rhombohedral ScTlS₂ (R-3m, #166) was studied in r2SCAN, where its formation energy equals -1.60 eV per atom.
Within r2SCAN+D3(BJ)-ATM, tetragonal LaSc₂Ga₃ (P4/mmm, #123) is found to have a formation energy of -0.66 eV per atom.
triclinic RbSnInF₆ (P1, #1) was studied in PET-MAD-S 1.6 (machine-learned potential) (remark: doubtful), where its formation energy equals -2.73 eV per atom.
cubic MgY₃C (Pm-3m, #221) was studied in r2SCAN-L, where its formation energy equals -0.31 eV per atom.
trigonal ordered Cd₀.₅Hg₀.₅S (P3m1, #156) was studied in PBEsol, where its formation energy equals -0.39 eV per atom.
rhombohedral Cs₂K₂CdP₂ (R-3m, #166) was studied in PET-MAD-S 1.6 (machine-learned potential), where its formation energy equals -0.47 eV per atom.
tetragonal ordered Hf₀.₅Zr₀.₅N (P4/mmm, #123) was studied in RPA@r2SCAN, where its formation energy equals -1.81 eV per atom.
Within vdW-DF3-opt2, triclinic NbS₂IBr (P-1, #2) is found to have a formation energy of -1.02 eV per atom.
Within WC, monoclinic TiGeN₂O (Cc, #9) is found to have a formation energy of -1.22 eV per atom.
orthorhombic Pb₄Se₂STe (Cmmm, #65) was studied in PBEsol, where its formation energy equals -0.49 eV per atom.
monoclinic LaBrI₂ (P2₁/m, #11) was studied in PBEsol, where its formation energy equals -1.92 eV per atom.
Within HSE06, monoclinic Ti₈LiPtCu₂ (C2/m, #12) is found to have a formation energy of -0.20 eV per atom.
Within MS0, In7NP3As3 (R3m) (remark: doubtful: it includes the strain energy of another functional's geometry) is found to have a formation energy of -0.11 eV per atom.
tetragonal ordered Fe₃Sn₀.₅Ge₀.₅ (P4/mmm, #123) was studied in MACE-MPA-0 (machine-learned potential), where its formation energy equals 0.02 eV per atom.
rhombohedral Cs₂K₂ZnBi₂ (R-3m, #166) was studied in SOGGA, where its formation energy equals -0.30 eV per atom.
YInSbAsO8 (I-4m2) was studied in PBEsol, where its formation energy equals -1.85 eV per atom.
hexagonal Mg₂RhAl₃ (P6₃/mmc, #194) was studied in r2SCAN, where its formation energy equals -0.47 eV per atom.
Within r2SCAN, trigonal Ba₂MgSb₂ (P-3m1, #164) is found to have a formation energy of -0.82 eV per atom.
orthorhombic NbWMo₂Si₈ (Pmmm, #47) was studied in PBEsol, where its formation energy equals -0.56 eV per atom.
triclinic CdAlInSeTe₃ (P1, #1) was studied in rev-vdW-DF2 (remark: doubtful: it includes the strain energy of another functional's geometry), where its formation energy equals -0.45 eV per atom.
cubic GaNbF₆ (Fm-3m, #225) was studied in PBEsol, where its formation energy equals -2.77 eV per atom.
cubic PdMgSn (F-43m, #216) was studied in MS-B86bl, where its formation energy equals -0.59 eV per atom.
Within HSE06, rhombohedral In₈PAs₅Sb₂ (R3m, #160) (remark: doubtful: it includes the strain energy of another functional's geometry) is found to have a formation energy of -0.30 eV per atom.
trigonal RaSr₂Se₃ (P-3m1, #164) was studied in r2SCAN, where its formation energy equals -2.31 eV per atom.
Within WC, tetragonal BaAg₂Se₂ (I4/mmm, #139) is found to have a formation energy of -0.87 eV per atom.
Within PBEsol, orthorhombic LaAgZn₂Al (Imm2, #44) is found to have a formation energy of -0.32 eV per atom.
Within MACE-MPA-0 (machine-learned potential), monoclinic CoAlSi (P2₁/m, #11) is found to have a formation energy of -0.47 eV per atom.
tetragonal TaIr₄Al₅ (P4/mmm, #123) was studied in MACE-MPA-0 (machine-learned potential), where its formation energy equals -0.81 eV per atom.
Mg2Pt5Cu (I4/mmm) was studied in PBEsol, where its formation energy equals -0.55 eV per atom.
Within PBEsol, Ru3Zr2Si (P-3m1) is found to have a formation energy of -0.68 eV per atom.
Within r2SCAN, tetragonal Ba₂As (I4/mmm, #139) is found to have a formation energy of -1.06 eV per atom.
Within r2SCAN, rhombohedral thallium mononitrate (R3m, #160) (remark: doubtful: it relaxed to a cell whose proportions differ from the given one's by over 8%) is found to have a formation energy of -0.57 eV per atom. Experimentally, TlNO3 (Pnma) has a formation enthalpy of -58.15 kcal/mol.